Computed values

According to PBEsol on r2SCAN geometries, slip on (112) with slip vector [1$\bar{1}$0] in TaAl$_3$ (tantalum trialuminide) (space group I4/mmm, tetragonal) (interplanar spacing 2.29 Å at the slip plane) (remark: not checked against measurements) has an unstable stacking-fault energy, relaxed only along the normal of 1083 mJ/m². At the r²SCAN level, slip by 1/2[1$\bar{1}$0] on the (111) plane in CdTe (cadmium(II) telluride) (space group F$\bar{4}$3m, cubic) (shuffle plane, 3% tension along the slip-plane normal, work done against that constant stress included) (remark: not checked against measurements) shows an unstable stacking-fault energy, relaxed only along the normal of 495 mJ/m², a u$_{max}$/u$_{slip}$ on the γ-line, with relaxation only perpendicular to the slip plane of 0.5 and an ideal shear strength (atoms relaxed only normal to the slip plane) of 3.59 GPa. According to PBEsol on r2SCAN geometries, slip by 1/2[1$\bar{1}$0] on the (111) plane in NbC (columbium carbide) (space group Fm$\bar{3}$m, cubic) (remark: not checked against measurements) has an unstable stacking-fault energy, also relaxed sideways of 1671 mJ/m². At the PBEsol on r2SCAN geometries level, slip on (010) with slip vector [001] in HfSi$_2$ (hafnium disilicide) (space group Cmcm, orthorhombic) (1.55 Å gap between the atomic planes sheared past each other, b as the long axis and c as the short axis) (remark: not checked against measurements) shows an unstable stacking-fault energy, relaxed only along the normal of 2220 mJ/m². According to r²SCAN, slip by 1/2[1$\bar{1}$1] on the (110) plane in RuSi (ruthenium monosilicide) (space group Pm$\bar{3}$m, cubic) (remark: not checked against measurements; the energy rises all the way to the end) has an unstable stacking-fault energy, relaxed only along the normal of 1467 mJ/m² and a u$_{max}$/u$_{slip}$ on the γ-line, with relaxation only perpendicular to the slip plane of 1. According to r²SCAN, slip by 1/2[1$\bar{1}$0] on the (110) plane in TiC (titanium(IV) carbide) (space group Fm$\bar{3}$m, cubic) (biaxially stretched by 2% in the plane) (remark: not checked against measurements) has an unstable stacking-fault energy, relaxed only along the normal of 2178 mJ/m², a u$_{max}$/u$_{slip}$ on the γ-line, with relaxation only perpendicular to the slip plane of 0.5 and an ideal shear strength (atoms relaxed only normal to the slip plane) of 23.73 GPa. At the r²SCAN level, slip by 1/2[1$\bar{1}$0] on the (111) plane in SiC (carborundum) (space group F$\bar{4}$3m, cubic) (shuffle plane, n-type with a carrier density of 10×10²⁰ cm⁻³) (remark: not checked against measurements) shows an unstable stacking-fault energy, also relaxed sideways of 3757 mJ/m² and a u$_{max}$/u$_{slip}$ on the γ-line, relaxed both normal to the plane and sideways of 0.5. At the RPBE on r2SCAN geometries level, slip by 1/2[1-11] on (110) in CoAl (space group Pm-3m) (remark: not checked against measurements) shows an unstable stacking-fault energy, relaxed only along the normal of 1276 mJ/m² and a generalized stacking fault energy (GSFE) at the end of the slip path, relaxed only normal to the fault plane of 1204 mJ/m². At the r²SCAN level, slip by 1/6[11$\bar{2}$] on the (111) plane in InAs (indium monoarsenide) (space group F$\bar{4}$3m, cubic) (slip between the narrowly spaced planes (glide set), biaxial in-plane strain of +2%) (remark: not checked against measurements) shows an unstable stacking-fault energy, relaxed only along the normal of 965 mJ/m², a u$_{max}$/u$_{slip}$ on the γ-line, with relaxation only perpendicular to the slip plane of 0.5, an ideal shear strength (atoms relaxed only normal to the slip plane) of 12.22 GPa and a generalized stacking fault energy (GSFE) at the end of the slip path, relaxed only normal to the fault plane of 40.0 mJ/m². At the PBEsol on r2SCAN geometries level, slip by 1/3[2$\bar{1}$$\bar{1}$0] on the (01$\bar{1}$2) plane in SnAu (space group P6$_3$/mmc, hexagonal) (interplanar spacing 1.50 Å at the slip plane) (remark: not checked against measurements) shows an unstable stacking-fault energy, relaxed only along the normal of 667 mJ/m². According to LDA on r2SCAN geometries, slip by 1/2[1-10] on (111) in Ni3Ga (space group Pm-3m) (between atomic planes 2.04 Å apart) (remark: not checked against measurements) has an unstable stacking-fault energy, also relaxed sideways of 452 mJ/m². At the HSE06 on r2SCAN geometries level, slip by 1/2[1$\bar{1}$0] on the (110) plane in MgO (magnesium monoxide) (space group Fm$\bar{3}$m, cubic) (biaxially stretched by 2% in the plane) (remark: not checked against measurements) shows an unstable stacking-fault energy, relaxed only along the normal of 887 mJ/m². According to HSE06 on r2SCAN geometries, slip by 1/2[1-10] on (111) in GaP (space group F-43m) (in the shuffle set, with 2×10²⁰ free holes per cm³) (remark: not checked against measurements) has an unstable stacking-fault energy, relaxed only along the normal of 1572 mJ/m². At the PBEsol on r2SCAN geometries level, slip by 1/3[1$\bar{1}$00] on the (0001) plane in BeO (beryllium monoxide) (space group P6$_3$mc, hexagonal) (glide set, 3% compressive strain normal to the slip plane, including the work done against the constant normal stress) (remark: not checked against measurements) shows an unstable stacking-fault energy, relaxed only along the normal of 1916 mJ/m² and a generalized stacking fault energy (GSFE) at the end of the slip path, relaxed only normal to the fault plane of 94.1 mJ/m². According to LDA on r2SCAN geometries, slip by 1/3[-12-10] on (10-10) in InN (space group P63mc) (between atomic planes 1.02 Å apart, between its closer planes) (remark: not checked against measurements) has an unstable stacking-fault energy, also relaxed sideways of 2226 mJ/m². At the RPBE on r2SCAN geometries level, slip by 1/2[1$\bar{1}$1] on the (110) plane in AlIr (space group Pm$\bar{3}$m, cubic) (2% in-plane biaxial compression) (remark: not checked against measurements; the energy rises all the way to the end) shows an unstable stacking-fault energy, relaxed only along the normal of 1077 mJ/m². At the LDA on r2SCAN geometries level, slip by 1/3[$\bar{1}$2$\bar{1}$0] on the (10$\bar{1}$1) plane in Cd (elemental cadmium) (space group P6$_3$/mmc, hexagonal) (remark: not checked against measurements) shows an unstable stacking-fault energy, relaxed only along the normal of 359 mJ/m². At the PBEsol on r2SCAN geometries level, slip by 1/6[11-2] on (111) in Cu (space group Fm-3m) (under 3% tensile strain along the plane's normal, counting the work against that constant stress) (remark: not checked against measurements) shows an unstable stacking-fault energy, relaxed only along the normal of 149 mJ/m² and a generalized stacking fault energy (GSFE) at the end of the slip path, relaxed only normal to the fault plane of 36.6 mJ/m². At the PBEsol on r2SCAN geometries level, slip by 1/2[1-10] on (111) in BAs (space group F-43m) (in the glide set) (remark: not checked against measurements) shows an unstable stacking-fault energy, also relaxed sideways of 2378 mJ/m². At the LDA on r2SCAN geometries level, slip by 1/3[11$\bar{2}$0] on the (0001) plane in V$_2$AlC (vanadium aluminium carbide) (space group P6$_3$/mmc, hexagonal) (interplanar spacing 2.16 Å at the slip plane) (remark: not checked against measurements) shows an unstable stacking-fault energy, also relaxed sideways of 1050 mJ/m². At the HSE06 on r2SCAN geometries level, slip on ($\bar{2}$01) with slip vector [010] in Ga$_2$O$_3$ (gallium sesquioxide) (space group C2/m, monoclinic) (slip between neighbouring atomic layers 1.07 Å apart, cell setting with b < c < a) (remark: not checked against measurements) shows an unstable stacking-fault energy, relaxed only along the normal of 1427 mJ/m². According to RPBE on r2SCAN geometries, slip on (001) with slip vector [1$\bar{1}$0] in NbAs (niobium monoarsenide) (space group I4$_1$md, tetragonal) (interplanar spacing 1.97 Å at the slip plane) (remark: not checked against measurements) has an unstable stacking-fault energy, also relaxed sideways of 1346 mJ/m². According to PBEsol on r2SCAN geometries, slip on (101) with slip vector [10$\bar{1}$] in GeO$_2$ (germanium(IV) oxide) (space group P4$_2$/mnm, tetragonal) (interplanar spacing 0.74 Å at the slip plane) (remark: not checked against measurements) has an unstable stacking-fault energy, relaxed only along the normal of 3855 mJ/m². At the r²SCAN level, slip by 1/6[11-2] on (111) in AlN (space group F-43m) (in the glide set, beside an intrinsic fault, as in twinning) (remark: not checked against measurements) shows a γ$_{usf}$ above the defect-free crystal, relaxed only along the plane normal of 2213 mJ/m², a u$_{max}$/u$_{slip}$ on the γ-line, with relaxation only perpendicular to the slip plane of 0.5, an ideal shear strength (atoms relaxed only normal to the slip plane) of 42.29 GPa and a generalized stacking fault energy (GSFE) at the end of the slip path, referenced to the perfect crystal, relaxed only normal to the fault plane of -170 mJ/m².